Computed values

Task: estimate the DFT (PBE) result for Sb4GaVO10 [Cm] (-0.8% biaxial strain in the (001) plane).
Answer: strain energy Es 0.892 meV per atom and avg. in-plane stress (+ = tension) -0.888 GPa

Q: What does DFT (PBEsol) give for AgBiO2 (silver bismuth oxide) [C2/m] ([001] axis strained uniaxially by +1.2%)?
A: The strain energy Es is 0.359 meV per atom and the uniaxial tensile stress (negative in compression) is 0.684 GPa.

Task: estimate the PET-MAD-S 1.6 (machine-learned potential) result for GaAlP2 [R3m] (-1.5% biaxial strain in the (11-20) plane).
Answer: strain energy Es 4.834 meV per atom and avg. in-plane stress (+ = tension) -2.626 GPa

Q: What does CHGNet 0.3.0 (machine-learned potential) give for LaCsNF [R3m] ([11-20] axis strained uniaxially by +3%)?
A: The strain energy Es is 3.276 meV per atom and the uniaxial tensile stress (negative in compression) is 1.339 GPa.